Computed values

wurtzite aluminium nitride, oxygen–yttrium complex (ON–YAl), charge 0, spin 1/2, about C1 symmetry, nucleus: Al with 4 N at 1.85 to 1.90 Å, 5.37 Å from the atom with the most spin / HSE06 (remark: this charge is never the stable one; the isotropic part lacks core polarization) / smallest-magnitude principal component of A(²⁷Al): 13.3 MHz / intermediate-magnitude principal component of A(²⁷Al): 13.6 MHz / aluminum-27 A-tensor principal value with the largest magnitude: 15.6 MHz
α-Al2O3 [R-3c], interstitial Ni, charge +3, spin 1/2, about Ci symmetry, nucleus: Al with 6 O at 1.82 to 2.06 Å, 3.72 Å from the atom with the most spin, mean of 2 alike / HSE06 (remark: the isotropic part lacks core polarization) / smallest-magnitude principal component of A(²⁷Al): 1.65 MHz / intermediate-magnitude principal component of A(²⁷Al): 1.79 MHz / aluminum-27 A-tensor principal value with the largest magnitude: 4.50 MHz